DFT results

Calculations on the BaRh$_2$Ge$_2$ (101) surface [I4/mmm, no. 139] (11.8 Å film) with GGA-PBEsol yield a density of states within about 0.2 eV of the Fermi level of 0.682 states/eV per atom.
Calculations on a neutral vacancy on the Sr sublattice (V$_{Sr}$) (12-fold site) in Sr$_3$Mg$_2$Au$_4$Ga$_2$ [P-3m1, no. 164] (33-atom cell) with r²SCAN yield a density of states within about 0.4 eV of the Fermi level of 0.485 states/eV per atom.